We ran SCAN on the (11-20) face of indium gallium aluminum arsenide InGaAlAs3 (P3m1) (6.2-Å-thick slab) and found that its electron affinity χ is 4.70 eV. We ran DFT-r2SCAN on the (010) surface of Ga3NPSb (Cm) (7.5 Å film) and found that its electron affinity χ is 3.67 eV. When the (010) surface of CuCdAlTe3 (Cm) (4.3 Å film) is calculated with SOGGA, the electron affinity χ is 3.18 eV. When the (100) face of Cu2 Se3 Si1 (Cmc21) (11.5-Å-thick slab) is calculated with HISS, the electron affinity χ is 3.39 eV.